monoclinic CdHg2S3 in Cc, Se substituting for S (site 3 of 3), 1 in every 18 substituted by DFT (PBEsol) → energy of substitution 0.1 eV